Simulation summary

Ca3Al2Se6 (space group R3, #146) / B3PW91 / volume 29.4 Å³/atom
BeCd2S2Se (space group I-4m2, #119) / PET-OMAD-S (machine-learned potential) / bulk modulus 65 GPa
TiHfCN (space group Pmm2, #25), at the lattice parameters of TiNbCN / AM05 / density of states within about 0.2 eV of the Fermi level 0.647 states/eV per atom / mean Fermi velocity 2.766 10⁵ m/s
Ni2In3 (space group P-3m1, #164) / PBEsol / resistivity times mean free path, ρλ (along c) 18.73 10⁻¹⁶ Ω m²
InGa4Sb5 (space group R3m), at 3 GPa / HSE12s / volume 28.6 Å³/atom
ScPd5Si (space group P4/mmm, #123) / PBEsol (remark: without LO-TO splitting) / highest zone-center phonon 357 cm-1
WNi2Ag (space group P4/mmm, #123) / r2SCAN / resistivity at 300 K 11.3 μΩ cm
WCo2Ni (space group P4/mmm, #123) / r²SCAN-L / volume 11.6 Å³/atom
LaMo2C2 (space group I4/mmm, #139) / HSEsol / volume 14.7 Å³/atom
Au2SiBi2 (space group P21/m) / optB88-vdW / density of states within about 0.4 eV of the Fermi level 0.440 states/eV per atom
AlCl3 (space group R-3) / LDA (remark: without LO-TO splitting) / highest zone-center phonon 458 cm-1
La6LuScO2 (space group Fm-3m), -1% biaxial strain in the (001) plane / PBEsol / volume 25.5 Å³/atom